{"compound": "the aqueous reaction Si(OH)2(CH3)(NHSiH3) + HF → SiF(OH)2(CH3) + SiH3(NH2)", "system": "undissociated molecules at 1 mol/L in pure water, no explicit solvent", "method": "DLPNO-CCSD(T)/CBS//B3LYP-D4 plus ωB97M-V/SMD solvation", "remark": "checked against only a few measurements; the continuum hydrates HF too weakly", "G(products) − G(reactants) at 25 °C [kJ/mol]": -75.5}